DFT results

Q: What does HSE06 give for tetragonal cesium zinc phosphide CsZn4P3 [P4/mmm]?
A: The computed Eg (direct) is 0.90 eV.